Simulation summary

1. H-terminated Si(110) (one H per top-layer Si atom), PH3 adsorbed, 1.25 nm² slab cell, gas phase at 10 Pa: transition-state theory on optB88-vdW//r2SCAN+rVV10 (remark: not checked against measurements) log₁₀ of the equilibrium fractional surface coverage of the undissociated molecule at 250 °C, reactions excluded -7.9
2. amorphous silicon nitride with 20 at.% incorporated H (SiN:H, simulated as Si44N62H26), one Ar atom, at the bottleneck of one cell, in a ring of 9 Si and 9 N atoms, centered 1.69 Å from the nearest atom of the unperturbed glass, shortest contact Ar–H 2.23 Å: PBE0-D3(BJ) on r2SCAN+rVV10 geometries (remark: not checked against measurements; the glass is a bond-switching model) gas permeation barrier, taken as the maximum insertion energy along the easiest path through the glass with respect to the free gas 1.45 eV, migration barrier from the lowest-energy site to the highest saddle point on the most favorable path through the glass 1.75 eV
3. As substituting for Si at the coincidence interface of tetragonal WSi2(110) with Si-terminated 3C-SiC(111), solute coverage 1 atom per 0.71 nm², 4:9 coincidence cell, 0.2° rotation, SiC strained -1.7% and -2.5%: DFT-PBEsol (remark: the same calculation in r2SCAN missed its lab check; an idealized interface, with no sites tried inside the SiC; includes a transfer of charge that parted faces wouldn't have) change in Griffith work of interfacial separation per solute atom (Rice-Wang, negative if embrittling), solute on the SiC fracture surface -0.95 eV
4. inward diffusion of H at the Al-terminated γ-TiAl(110) surface, indices of the four-atom cell, 1.5 H atoms/nm², from its most stable site on the surface to that up to 2.15 Å deep: RPBE on rescaled rev-vdW-DF2 geometries (remark: not checked against measurements) overall electronic energy barrier (w/o ZPVE) 0.95 eV
5. wurtzite BeO (P63mc), Si on Be's site, neutral, averaged over directions: PBEsol (partly with r2SCAN force constants) + T-matrix and Boltzmann transport (remark: the same calculation in r2SCAN missed its lab check; rough, as a distortion around the defect is nearly unstable) phonon thermal conductivity at 300 K and a defect density of 1 × 10¹⁷ cm⁻³ 370 W/(m·K), lattice thermal conductivity at 300 K for a defect concentration of 1 × 10¹⁸ cm⁻³ 361 W/(m·K), lattice thermal conductivity (LTC) with 1 × 10^19 defects/cm^3 at T = 300 K 295 W/(m·K), lattice thermal conductivity at 300 K for a defect concentration of 1 × 10²⁰ cm⁻³ 123 W/(m·K), lattice thermal conductivity κ_L (300 K, 1e21 defects/cm³) 28.0 W/(m·K)
6. reaction Ru(C6H6)(tmm)* → Ru(CH2C(CH)CH2)(C6H6)* + H* on Ru(0001), tmm: trimethylenemethane: r2SCAN+rVV10//rev-vdW-DF2 (remark: this method puts whole depositions too far uphill) ΔE of reaction with adsorbates at infinite separation -2.74 eV
7. a-GaZnO (Ga:Zn = 1:1), O atom (bonded to 1 Ga and 3 Zn; 2.95 Å from the defect) at interstitial H (charge -1; as H on metal; nearest metals Zn at 1.6 Å, Zn at 1.9 Å, Ga at 2.2 Å, Ga at 3.0 Å and Ga at 3.1 Å): HSE06 on r2SCAN geometries (remark: such values missed their lab check; a learned potential made the glass; usually not the lowest form at this charge) C_Q(¹⁷O) -3.82 MHz
8. methylated amorphous SiO2 with 2.8 × 10¹⁴ Si-CH3/cm² and 1.4 × 10¹⁴ OH/cm² (SiOCH model), reaction PH2(tBu) → C4H10P* + H* (by P-H scission, with the H going to the surface's O, opening one of the surface's Si-O bonds; PH2(tBu) = (tert-butyl)phosphine), A = 1.45 nm² per cell: r2SCAN+rVV10 (remark: one patch of a glass that a learned potential made; the slab may have a lower form) d(H–O) of the new bond in the product 0.96 Å, d(P–Si) of the new bond in the product 2.27 Å